Simulation summary

Within r²SCAN on HSE06 geometries, the Ti_Al–Zn_Al center in wurtzite AlN (space group P6_3mc, hexagonal) (charge -1, spin 1/2, about Cs symmetry, nucleus: Al with 4 N at 1.87 to 1.91 Å, 3.19 Å from the atom with the most spin, mean of 2 alike) is found to have an e²qQ/h of ²⁷Al of -2.76 MHz and a Voronoi spin population of the atom of 0.008 electrons.

Mg on Al's site next to N on O's site in alpha-Al2O3 (space group R-3c) (charge -1, spin 1/2, about C1 symmetry, nucleus: Al with 1 N at 1.86 Å and 5 O at 1.86 to 2.01 Å, 1.86 Å from the atom with the most spin) was studied in PBEsol on HSE06 geometries, where its e²qQ/h of ²⁷Al equals -9.16 MHz and its Voronoi spin population of the atom equals 0.001 electrons.